LaPd<sub>2</sub>In (111) [Fm-3m] by DFT (PBE) -> γ<sub>surf</sub> 0.81 J/m^2